Simulation summary

gaseous Cu(hfac), name: (hexafluoroacetylacetonato)copper | ωB97X-D3(BJ) | centre-to-ligand Cu–O distance 1.938 angstrom | angle subtended at Cu by two O atoms 106 deg
transition state of the gas-phase silylation Cu(dmap)2 + SiH4 → Cu(SiH3)(dmap) + Hdmap, doublet path; Hdmap: 1-dimethylamino-2-propanol, dmap: 1-dimethylamino-2-propoxide | ωB97X-D3(BJ) | r(Cu–O) for the bond being broken 2.02 angstrom | Cu-O Mayer bond order (breaking bond) 0.91 | r(H–Si) for the bond being broken 1.96 angstrom | H-Si Mayer bond order (breaking bond) 0.56 | forming Cu–Si bond length 3.08 angstrom | Mayer's bond order for the nascent copper-silicon bond 0.14
gaseous CuO⁺, triplet, cation of: copper monoxide | ωB97X-D3(BJ) | distance between the copper and oxygen atoms 1.820 angstrom
reactant complex of the gas-phase ligand exchange Cu(dmap)2 + BH3 → CuH(dmap) + BH2OCH(CH2N(CH3)2)(CH3), doublet; dmap: 1-dimethylamino-2-propoxide | ωB97X-D3(BJ) | interatomic distance R(Cu-O) for the bond cleaved during the reaction 1.98 angstrom | copper-oxygen bond order from Mayer analysis for the bond that the reaction breaks 0.90 | interatomic distance R(B-H) for the bond cleaved during the reaction 1.25 angstrom | boron-hydrogen bond order from Mayer analysis for the bond that the reaction breaks 0.92 | r(Cu–H) for the bond made in the reaction 2.28 angstrom | MBO(Cu–H) for the bond formed during the reaction 0.09